Computed values

| compound | space group | case | functional | remark | result | measured |
|---|---|---|---|---|---|---|
| Ca2SnP2Cl2 | Pm, monoclinic | Si-on-P substitution (SiP) (site 2 of 4), with 25% silicon | PBEsol | - | unit-cell parameter a 7.434 Å; unit-cell edge length b 3.905 Å; c-axis length 12.55 Å; average distance from the dopant site to its nearest neighbor 2.500 Å; relative variation of the volume per atom 0.615 % | - |
| rock-salt BaS | Fm-3m | (110) surface, 20.2 Å film | revPBE+D3 | - | specific surface energy 0.86 J m-2 | - |
| Al5InP2As3Sb | P1, triclinic | - | r2SCAN | - | theoretical band gap 1.69 eV | - |
| W2MoSi6 | C222, orthorhombic | (001) surface, 19.8 Å thick | revPBE | - | work function φ 4.07 eV | - |
| InAlO3 | Cc, monoclinic | - | RPBE | - | conduction-band effective mass 0.39 mₑ | - |
| BiSbSeTe2 | C2/m, monoclinic | - | PBE+D3(BJ) | - | enthalpy of formation -0.25 eV per atom | - |
| HAlSe2 | Pnma | - | PBEsol | - | theoretical largest gap near EF 2.060 eV; theoretical energy gap between occupied and unoccupied states 2.060 eV | - |
| ordered Sn0.5Ge0.25Si0.25O2 | I-4, tetragonal | neutral Si antisite on the Sn site (SiSn) (8-fold site), 24-atom host supercell, chemical potentials taken from the elemental phases | MACE-MPA-0+D3(BJ) (machine-learned potential) | - | energy of formation 0.11 eV | - |
| trirutile-type MgTa2O6 | - | Mo-on-Ta substitution (MoTa), 1 in every 8 substituted | PBE | doubtful | max. atomic spin moment ms 0.823 Bohr magnetons | - |
| BaNi2As2 | C2/m, monoclinic | (001) surface, 3.9 Å thick | PBEsol | - | electronic density of states near the Fermi level (within about 0.2 eV) 0.477 states/eV per atom | - |
| rock-salt ZrN | Fm-3m | - | PBEsol | doubtful: it includes the strain energy of another functional's geometry | enthalpy of formation -1.96 eV per atom | formation enthalpy = -87 kcal/mol (298 K) |
| RuCuAl4 | I422, tetragonal | (100) surface, 5.9 Å thick | PBEsol | - | specific surface energy 1.88 J m-2 | - |